DFT results

Formula & Space group & Functional & Remark & Index of refraction (n) & Optical anisotropy Δn \\
\hline
O5PTiTl & Pna21 & DFT-PBE & of the electrons alone, at long wavelengths & 2.11 & 0.0722 \\